With optB88-vdW, we obtain for monoclinic MoWGeSi3 in Pm, #6 (ε_biax = -2% in the (001) plane) a density of states N(E) averaged over approximately EF ± 0.4 eV of 0.168 states/eV per atom.